W$_{3}$C$_{15}$As$_{2}$O$_{15}$ in P-1, triclinic by r2SCAN+rVV10 => bulk modulus 11 GPa
KAg(CN)$_{2}$ in P-31c, trigonal by r2SCAN => shear modulus 4 GPa, Young's modulus 11 GPa
ZnBe$_{3}$Te$_{4}$ in I-42m, tetragonal by r2SCAN+rVV10 => bulk modulus 59 GPa
RhIrCu$_{2}$ in P4/nmm, tetragonal by r2SCAN => formation energy 0.01 eV/atom